First-principles data

1. B2 PdAl, +1.6% biaxial strain in the (001) plane: optB88-vdW D(E) averaged from about 0.2 eV below to about 0.2 eV above EF 0.326 states/eV per atom, mean magnitude of the group velocity on the Fermi surface 10.37 10⁵ m/s
2. monoclinic IrNi₃Ge₂Si₂ in Pm, no. 6, +2.4% uniaxial strain along [001]: r²SCAN D(E) averaged from about 0.2 eV below to about 0.2 eV above EF 0.275 states/eV per atom, energy difference ΔE with respect to the unstrained lattice 3.957 meV per atom, axial stress under uniaxial loading (tensile positive) 4.001 GPa
3. cubic ZnSe in Fm3̄m, no. 225: r²SCAN D(E) averaged from about 0.2 eV below to about 0.2 eV above EF 0.274 states/eV per atom, mean magnitude of the group velocity on the Fermi surface 4.169 10⁵ m/s
4. In4SeS2 in R-3m: HSE06 (remark: doubtful) D(E) averaged from about 0.2 eV below to about 0.2 eV above EF 0.327 states/eV per atom
5. rhombohedral Hf₂FeN in R3̄m, no. 166: LDA D(E) averaged from about 0.2 eV below to about 0.2 eV above EF 0.525 states/eV per atom, mean magnitude of the group velocity on the Fermi surface 3.019 10⁵ m/s, spin polarisation near the Fermi level -4.13 %, largest atomic spin magnetic moment 1.177 μ_B
6. rhombohedral Al in R3̄m, no. 166: LDA D(E) averaged from about 0.2 eV below to about 0.2 eV above EF 0.405 states/eV per atom, mean magnitude of the group velocity on the Fermi surface 12.63 10⁵ m/s
7. cubic TiCo₃ in Fm3̄m, no. 225: AM05+SOC D(E) averaged from about 0.2 eV below to about 0.2 eV above EF 2.356 states/eV per atom, largest atomic spin magnetic moment 1.601 μ_B, maximum absolute local orbital moment 0.129 μ_B
8. D03 Mn₃Si: r2SCAN+SOC D(E) averaged from about 0.2 eV below to about 0.2 eV above EF 0.452 states/eV per atom, largest atomic spin magnetic moment 1.694 μ_B, maximum absolute local orbital moment 0.016 μ_B [experiment: ordered moment = 1.72 μB (D0_3, for Mn, 4.2 K, C site)]
9. tetragonal NbRu₅Al₄ in P4/mmm, no. 123, at 1.5 GPa: LAK D(E) averaged from about 0.2 eV below to about 0.2 eV above EF 0.554 states/eV per atom
10. hexagonal Fe₆In₂SnSb in P6̄m2, no. 187: GGA-PBEsol D(E) averaged from about 0.2 eV below to about 0.2 eV above EF 0.850 states/eV per atom, spin polarisation near the Fermi level -35.40 %, largest atomic spin magnetic moment 2.372 μ_B
11. tetragonal Co₆SiSb in P4/mmm, no. 123: HSE06 (remark: doubtful) D(E) averaged from about 0.2 eV below to about 0.2 eV above EF 0.269 states/eV per atom, spin polarisation near the Fermi level 3.21 %, largest atomic spin magnetic moment 1.991 μ_B
12. cubic AsTe in Fm3̄m, no. 225, +1% uniaxial strain along [001], other dimensions held: HSE06 D(E) averaged from about 0.2 eV below to about 0.2 eV above EF 0.474 states/eV per atom, mean magnitude of the group velocity on the Fermi surface 16.29 10⁵ m/s, energy difference ΔE with respect to the unstrained lattice 0.953 meV per atom, axial stress under uniaxial loading (tensile positive) 1.375 GPa
13. orthorhombic Ru₃Ir in Immm, no. 71: GGA-PBEsol D(E) averaged from about 0.2 eV below to about 0.2 eV above EF 1.610 states/eV per atom, mean magnitude of the group velocity on the Fermi surface 3.095 10⁵ m/s
14. hexagonal TiWIr₆ in P6̄m2, no. 187: GGA-PBEsol D(E) averaged from about 0.2 eV below to about 0.2 eV above EF 0.390 states/eV per atom, GH 212.9 GPa, Young's modulus E in the Hill approximation 532.8 GPa, elastic stiffness constant C11 661.9 GPa, elastic stiffness constant C12 209.7 GPa, elastic stiffness constant C13 187.4 GPa
15. tetragonal BaMg₂Ag₄ in I4/mmm, no. 139: WC D(E) averaged from about 0.2 eV below to about 0.2 eV above EF 0.328 states/eV per atom
16. orthorhombic Sr₂Mn₄Si₃Ge in Amm2, no. 38, at 2 GPa: BEEF-vdW D(E) averaged from about 0.2 eV below to about 0.2 eV above EF 0.564 states/eV per atom, spin polarisation near the Fermi level -30.67 %, largest atomic spin magnetic moment 2.073 μ_B
17. rhombohedral Mo₂Hf₂C₃ in R3m, no. 160: vdW-DF-C09 D(E) averaged from about 0.2 eV below to about 0.2 eV above EF 0.487 states/eV per atom
18. monoclinic VNi₅ in C2/m, no. 12: r²SCAN D(E) averaged from about 0.2 eV below to about 0.2 eV above EF 0.986 states/eV per atom
19. hexagonal Ni₃Sb in P6₃/mmc, no. 194: LAK D(E) averaged from about 0.2 eV below to about 0.2 eV above EF 0.738 states/eV per atom
20. tetragonal PbCdSe₂ in P4/mmm, no. 123: HSE06 D(E) averaged from about 0.2 eV below to about 0.2 eV above EF 0.290 states/eV per atom
21. Co6PtNi2 in P-3m1: AM05 D(E) averaged from about 0.2 eV below to about 0.2 eV above EF 0.929 states/eV per atom, spin polarisation near the Fermi level -66.57 %, largest atomic spin magnetic moment 1.700 μ_B
22. tetragonal Ag₆HgGa in P4/mmm, no. 123: HSE06 D(E) averaged from about 0.2 eV below to about 0.2 eV above EF 0.288 states/eV per atom
23. tetragonal NiGaSe₂ in P4̄m2, no. 115, at 1.5 GPa: r²SCAN D(E) averaged from about 0.2 eV below to about 0.2 eV above EF 0.659 states/eV per atom, mean magnitude of the group velocity on the Fermi surface 2.961 10⁵ m/s
24. Y₂C electride in R3̄m, no. 166, +1.5% biaxial strain in the (10-10) plane, other dimensions held: WC D(E) averaged from about 0.2 eV below to about 0.2 eV above EF 0.943 states/eV per atom, mean magnitude of the group velocity on the Fermi surface 2.153 10⁵ m/s